Simulation summary

When neutral nitrogen on the arsenic site in Al4 As1 N1 P2 (Cm) (32-atom cell) is calculated with PBE0, the calculated width of the largest electronic gap close to E_F is 1.637 eV and the calculated ε(lowest unoccupied) − ε(highest occupied) is 1.637 eV.

When substitutional chromium on the silicon site (site 3 of 3) in delta-SrSiO₃ (1 in 6) is calculated with HLE17, the total spin moment per cell is 2.002 Bohr magnetons and the highest spin magnetic moment among all atomic sites is 1.916 Bohr magnetons.

We ran HSE06 on the ThSi2-type USi₂(100) surface (5.8 Å film) and found that its E_vac − E_F is 3.76 eV. Experimentally, USi2 (phase not stated) has a work function of 3 eV (thermionic emission).

When Ba1 S4 Sr1 Ti1 (P2₁/m) is calculated with PBEsol+DMFT, the maximum long-time d-shell magnetic moment in the paramagnetic phase is 0.000 Bohr magnetons and the largest instantaneous d-shell magnetic moment is 1.452 Bohr magnetons.